First-principles data

r2SCAN + Boltzmann transport predicts that Mg2Rh (space group I4/mmm) (remark: this method missed its lab check) has an electron mean free path at 295 K, as ρλ over the phonon-limited resistivity (along a) of 22.0 nm, an electron mean free path at 295 K, as ρλ over the phonon-limited resistivity (along c) of 22.3 nm, a current-weighted electron mean free path at 295 K (along a) of 23.4 nm and a current-weighted electron mean free path at 295 K (along c) of 23.5 nm.
scalar-relativistic r2SCAN gives an isolated S⁰–Zr⁰ atom pair (lowest electronic state found, unrestricted calculation) a net number of unpaired spins (0.2 Å apart) of 0.00, a net number of unpaired spins (0.25 Å apart) of 0.00, a net number of unpaired spins (0.3 Å apart) of 0.00, a net number of unpaired spins (0.35 Å apart) of 0.00, a net number of unpaired spins (0.4 Å apart) of 2 and a net number of unpaired spins (0.45 Å apart) of 0.00.
r2SCAN ΔSCF on HSE06 geometries gives a Si atom (bonded to 4 C at 1.80 to 1.92 Å; 1.8 Å from the defect's centre; 1.3 Å into the 4H-SiC from the interface at the C face (000-1) of 4H-SiC) at a C dangling bond (backed by three Si) (charge -1; 0.8 Å into the 4H-SiC from the interface at the C face (000-1) of 4H-SiC) in a stack of 4H-SiC/SiO2 heterostructure formed on the polar faces (model no. 4) (remark: atoms' shifts narrowly missed their lab check; one small model of the interface; the frozen core made Si's shifts 12% too large in test molecules) a core-level Si 2p binding-energy shift (relative to the same atom without the defect) of -0.97 eV.
r2SCAN meta-GGA gives an O atom (bonded to 2 Ga and 1 Zn at 1.84 to 1.96 Å) in a-Ga-Zn-O (cation ratio Ga:Zn = 1:2) (no defects, quench #1) (remark: such values missed their lab check; a learned potential made the glass) a quadrupole coupling C_Q of ¹⁷O of 4.77 MHz and a field-gradient asymmetry η of 0.67.
RPBE//rev-vdW-DF2 gives *CH3NCH → *CH2NCH + *H on the Al/Ir-terminated IrAl(110) facet (remark: not checked against measurements) a reaction energy (each species adsorbed separately) of 0.44 eV.
ωB97M-V//r2SCAN+rVV10 predicts that the etch step CF3I(g) → CF3 (on 1 Hf and 1 O) + I (on 2 Hf) (CF3I breaking its C-I bond) on bare (-111) surface of monoclinic HfO2 (1.31 nm² supercell) (remark: not checked against measurements) has an activation barrier (from the adsorbed state) of 2.23 eV, a transition-state energy (relative to the separated reactants) of 1.50 eV, a reverse barrier of 4.70 eV and an overall barrier (largest rise from any state to a later one) of 2.23 eV.
r2SCAN+rVV10 predicts that polar orthorhombic (Pca21) ZrO2 with Mg on 3.12% of the cation sites and compensating vacancies on 1.56% of the O sites ((111) film at +3% biaxial strain, one quasi-random Zr31MgO63 cell, uniform polarization reversal with the polar and spacer layers swapping roles) (remark: this method missed its lab check; the polar phase is strongly distorted; real films switch at far lower fields) has an intrinsic coercive field from the path's steepest slope (forward) of 8.2 MV/cm and an intrinsic coercive field from the path's steepest slope (backward) of 4.6 MV/cm.
r2SCAN + transition-state theory with a kT/h prefactor gives O-vacancy defect near the interface of an amorphous Al2O3 film on amorphous InGaZn4O7 (0.2 Å into the amorphous InGaZn4O7 from interface 2, total charge 0, reaction: the O vacancy + H2 → 2 H on its cations) (remark: one path at one site in one model; not checked against measurements) a log10 of the zero-point-corrected forward rate per second (at 125 °C) of 3.0, a log10 of the zero-point-corrected forward rate per second (at 400 °C) of 7.3, a log10 of the zero-point-corrected reverse rate per second (at 125 °C) of 0.2 and a log10 of the zero-point-corrected reverse rate per second (at 400 °C) of 5.6.
DFT (PBEsol) gives H grain-boundary diffusion in fcc Ag along the Σ5 (310)[001] symmetric tilt boundary (remark: the same calculation in r2SCAN missed its lab check) a segregation energy from its most stable site in bulk Ag (negative if bound) of -0.20 eV.
PBEsol ΔSCF on r2SCAN+rVV10 geometries gives a surface Ti atom (bonded to 12 Ti; 2.2 Å below the surface's top heavy atom; one of 16 alike) of adsorbate-free Ti(0001) (remark: its lab check passed, but had no case like this) a core-level Ti 2p3/2 binding energy (from the Fermi level, calibrated to one measured line) of 453.70 eV and a core-level Ti 2p3/2 binding-energy shift (relative to the substrate's own line) of -0.04 eV.
transition-state theory on rev-vdW-DF2//r2SCAN+rVV10 predicts that the reaction OH* + MeSH → SMe* + H2O (MeSH = methanethiol) on a-SiO2 with a surface OH coverage of 4.1 per nm² (cell footprint 1.45 nm², gas pressure set to 10 Pa) (remark: this method missed its lab check on sticking probabilities; one patch of a glass that a learned potential made; the adsorbed and transition states count from slightly different forms of the surface; the reference surface relaxed to a lower form; the slab has a lower form) has a log10 of the net rate per site in s⁻¹, ignoring competing reactions (150 °C) of -12.8, a log10 of the net rate per site in s⁻¹, ignoring competing reactions (250 °C) of -10.5, a log10 of the net rate per site in s⁻¹, ignoring competing reactions (350 °C) of -8.8 and a log10 of the net rate per site in s⁻¹, ignoring competing reactions (450 °C) of -7.7.
transition-state theory on rev-vdW-DF2//r2SCAN+rVV10 gives the reaction Ru(C5H5)* + H2 → RuH(C5H5)* + H* (with that H on an atom that held the fragment) on hydroxylated monoclinic ZrO2(-111), with 4.5 bridging OH per nm², carrying the product of O-H* + RuCp2 → O-Ru(C5H5)* + CpH (1.33 nm² cell, gas at 10 Pa) (remark: not checked against measurements; a lower path may exist; the precursor's own reaction is doubtful; the product can fall back, so it assumes a further step that takes 1 s) a log10 of the net rate per site in s⁻¹, ignoring competing reactions (150 °C) of -7.7, a log10 of the net rate per site in s⁻¹, ignoring competing reactions (250 °C) of -7.6, a log10 of the net rate per site in s⁻¹, ignoring competing reactions (350 °C) of -8.1 and a log10 of the net rate per site in s⁻¹, ignoring competing reactions (450 °C) of -8.4.
DFT (PBEsol) gives MoP4 (space group C2/c) (r2SCAN structure, axes a < c < b) a product ρλ of resistivity and mean free path (constant mean free path, from the conductivity's mean over directions) of 113 ×10⁻¹⁶ Ω m².
HSE06 on r2SCAN geometries predicts that cesium interstitial in amorphous SiO2 (E_F = E_g/2 above the VBM) (remark: not checked against measurements; a learned potential made the glass) has a most stable charge state of 1 e.
transition-state theory on r2SCAN+rVV10 predicts that the reaction N-H* + Ru(EtCp)2 → N-Ru(EtCp)* + EtCpH (Ru(EtCp)2 = bis(ethylcyclopentadienyl)ruthenium) at a full inhibitor layer of acetic acid (bound by AcOH + NH2* → C2H3O2* + NH3; 4.3 per nm²), less one molecule per cell, on amorphous Si3N4 with 4.3 NH2 and 4.3 NH per nm² (1.16 nm² cell, gas at 10 Pa) (remark: not checked against measurements; its edge-sharing tetrahedra may be unusually reactive; one patch of a glass that a learned potential made; the separated products may be too high; the slab has a lower form; with estimated vibrations) has a Arrhenius activation energy of desorption of the gaseous product (250 °C) of 1.23 eV, a log10 of the prefactor of desorption of the gaseous product in s⁻¹ (250 °C) of 18.4 and a log10 of the rate constant of desorption of the gaseous product in s⁻¹ (250 °C) of 6.5.
r2SCAN with semicore states gives a Ga atom (bonded to 4 O at 1.82 to 1.92 Å) in reduced-density amorphous InGaZnO4 (ρ = 5.24 g cm⁻³) (no defects, quench #7) (remark: such values missed their lab check; a learned potential made the glass) a quadrupole coupling C_Q of ⁷¹Ga of 16.0 MHz.